r²SCAN predicts that strontium iridium aluminum silicide (Sr2Ir2AlSi) (P4mm, #99) has a states at the Fermi level per eV per atom of its element (Sr 4d) of 0.63, a states at the Fermi level per eV per atom of its element (Ir 5d) of 0.23, a states at the Fermi level per eV per atom of its element (Al 3p) of 0.33 and a states at the Fermi level per eV per atom of its element (Si 3p) of 0.29.
HSE gives cesium lithium molybdenum oxide (CsLiMo3O10) (Pnma, #62) a calculated band gap of 4.17 eV.
r²SCAN gives thallium indium neptunium oxide (TlIn2NpO8) (Cmmm, #65) a volume of 13.7 Å³ per atom.
r²SCAN predicts that yttrium scandium sulfide (YScS) (Pmmn, #59) has a mean Bader charge (Y) of 0.74 e, a mean Bader charge (Sc) of 1.12 e and a mean Bader charge (S) of -1.86 e.
HSE predicts that Ni2VO3(PO4) (Cm, #8) has a calculated least direct gap of 3.80 eV.
r²SCAN+rVV10 gives the Ca-In-Bi compound CaIn5Bi2 (Pbam, #55) a colour CIELAB (L*) of 89, a colour CIELAB (a*) of 0.00, a colour CIELAB (b*) of 1 and a colour CIELAB (C*) of 1.
r²SCAN predicts that lanthanum yttrium copper germanide (LaYCu2Ge2) (P-3m1, #164) has a quadrupole coupling size (Ge) of 2.57 MHz and a highest NQR line (Ge) of 0.428 MHz.
r²SCAN predicts that PdPt2Au (R-3m) has a shear modulus of 53.2 GPa, a Young's modulus of 148 GPa, a Poisson ratio of 0.39, a density of 18.3 g/cm³, a hydrostatic bulk modulus of 217 GPa and a universal anisotropy index of 1.1.